First-principles data

transition-state theory on rev-vdW-DF2//r2SCAN+rVV10 gives an inhibitor layer of imidazole (bound by imidazole → imidazole*) on amorphous SiO$_{2}$ with 4.1 OH/nm² (surface cell area 1.45 nm², 0.7 molecules nm⁻²) (remark: r2SCAN+rVV10 missed its lab check on layers' densities and losses; one patch of a glass that a learned potential made; the slab has a lower form; this layer may not form) a log10 of the rate constant of molecular desorption in s⁻¹ (150 °C) of 2.7, a log10 of the rate constant of molecular desorption in s⁻¹ (250 °C) of 5.5, a log10 of the rate constant of molecular desorption in s⁻¹ (350 °C) of 7.3 and a log10 of the rate constant of molecular desorption in s⁻¹ (450 °C) of 8.6. transition-state theory on rev-vdW-DF2//r2SCAN+rVV10 predicts that (cyclopentadienyl)trimethoxohafnium adsorbed on a full inhibitor layer of bis(dimethylamino)dimethylsilane (bound by SiMe2(NMe2)2 → SiC6H17N2* + ½ H2; 1.9 per nm²) on bare Ru(0001) slab (1.57 nm² surface unit cell) (remark: not checked against measurements; with estimated vibrations) has a log10 of the rate constant of molecular desorption in s⁻¹ (150 °C) of 12.4.